Simulation summary

ScB$_2$C (space group Pbam) by r2SCAN → B$_0$ 201 GPa